Simulation summary

Task: estimate the HSE06 result for LuCoIn5 (space group P4/mmm) (remark: without LO-TO splitting).
Answer: highest optical phonon frequency at Γ 199 1/cm

Q: What does HSE06+D3(BJ) give for Mo3 Nb1 Se8 (space group P-6m2, No. 187) (remark: without LO-TO splitting)?
A: The highest optical phonon frequency at Γ is 370 1/cm.

Q: What does PBEsol give for In4NP2Sb (space group P-4m2) (remark: without LO-TO splitting)?
A: The highest optical phonon frequency at Γ is 377 1/cm.

Q: What does PBEsol give for Sc1 Y1 Zn2 (space group Fm-3m, No. 225) (remark: without LO-TO splitting)?
A: The highest optical phonon frequency at Γ is 193 1/cm.

Q: What does PET-OMat-S (machine-learned potential) give for WMn2Pt (space group P4/mmm) (remark: without LO-TO splitting)?
A: The highest optical phonon frequency at Γ is 238 1/cm.

Q: What does HSE12s give for Mo1 Ni1 Pt2 (space group P4/mmm, No. 123) (remark: doubtful: differences from other cells or methods may come from unequal k-meshes, smearings or other settings; without LO-TO splitting)?
A: The highest optical phonon frequency at Γ is 254 1/cm.

Task: estimate the HSE06 result for Sn2 Zn1 Zr1 (space group P4/mmm, No. 123) (remark: without LO-TO splitting).
Answer: highest optical phonon frequency at Γ 184 1/cm

Task: estimate the WC result for Mg1 N1 Y3 (space group Pm-3m, No. 221) (remark: without LO-TO splitting).
Answer: highest optical phonon frequency at Γ 354 1/cm

Q: What does PBEsol give for Cd1 Mg2 Te4 Zn1 (space group P-42m, No. 111) (remark: without LO-TO splitting)?
A: The highest optical phonon frequency at Γ is 263 1/cm.

Task: estimate the GFN1-xTB (tight binding) result for C2 Ge1 Si5 (space group Amm2, No. 38) (remark: without LO-TO splitting).
Answer: highest optical phonon frequency at Γ 524 1/cm

Q: What does PET-OMat-S (machine-learned potential) give for Hf1 Nb5 (space group Cmmm, No. 65) (on the lattice of TaNb5) (remark: without LO-TO splitting)?
A: The highest optical phonon frequency at Γ is 190 1/cm.

Task: estimate the LDA result for α-ThSi2-type lanthanum digermanide (remark: without LO-TO splitting).
Answer: highest optical phonon frequency at Γ 211 1/cm